DFT results

When the La_Hf–H_i pair in monoclinic hafnium dioxide (space group P21/c, #14) (C1-symmetric defect with net charge -2) is calculated with r²SCAN, the ⟨d(H–Hf)⟩ (defect H, 2 neighbors, 96-site cell, 1 k-point) is 2.078 Å and the total spin moment m_spin is 0 μ_B.